Simulation summary

At the HSEsol level, the Ge6 Nb1 Ti2 (001) surface (C222) (13.5 Å film) shows a computed band gap of 0.0 eV.
At the r2SCAN meta-GGA level, the ordered Cd<sub>0.4</sub>Zn<sub>0.6</sub>S<sub>0.2</sub>Te<sub>0.8</sub> (11-20) surface (R3m) (6.5 Å film) shows a VBM depth below vacuum of 5.6 eV.